{"formula": "a-InGaZnO₄ model prepared by cooling at 270 K/ps", "case": "In atom (bonded to 5 O; to 6 O without the defect; 3.03 Å from the defect) at an O vacancy holding one H (charge +1; as H on metal; the missing O was bonded to 2 In and 2 Zn; nearest metals Zn at 1.7 Å, Zn at 2.0 Å, In at 2.1 Å, In at 3.0 Å and In at 3.5 Å)", "xc": "LAK on r2SCAN geometries", "remark": "such values missed their lab check, which had only other elements; a learned potential made the glass; the sign means little, as η is near 1", "¹¹⁵In quadrupole coupling C_Q (eQV_zz/h) [MHz]": 295}
{"formula": "O-site N dopant in amorphous InGaZnO (In/Ga/Zn = 2/3/1)", "case": "on a host O site, original nearest neighbours Ga (1.84 Å), Ga (1.85 Å) and In (2.16 Å)", "xc": "r2SCAN meta-GGA", "remark": "a learned potential made the glass; not checked against measurements, and a related check on crystals missed; a single hole may be bound too weakly; one site in one model; the holes would rather be in the valence band", "(+1/0) defect level below the bottom of the conduction band [eV]": 1.77, "(+1/0) defect level above the top of the valence band [eV]": -0.15}
{"formula": "isolated H⁰–Rh⁰ atom pair", "case": "lowest state found, impact parameter b = 0, vs. Ecm", "xc": "scalar-relativistic PBE0", "remark": "not checked against measurements", "minimum approach distance at an energy of 1 eV [Å]": 1.079, "minimum approach distance at an energy of 3 eV [Å]": 1.011, "minimum approach distance at an energy of 10 eV [Å]": 0.874, "minimum approach distance at an energy of 30 eV [Å]": 0.704, "minimum approach distance at an energy of 100 eV [Å]": 0.509, "minimum approach distance at an energy of 300 eV [Å]": 0.3434}
{"formula": "α-SiO₂(0001) (quartz) bearing 9.7 geminal Si-OH groups per nm²", "case": "ordered monolayer of the aminosilane C16H37NSi (O-H* + R-SiMe2(NMe2) → O-SiMe2R* + HNMe2, R = dodecyl), grafting density 2.44 molecules/nm², 2 per simulation cell", "xc": "BEEF-vdW on rev-vdW-DF2 geometries", "remark": "this kind of calculation missed its lab check; such changes were mostly too negative", "ΔΦ (vacuum level shift, no band bending) [eV]": -0.97}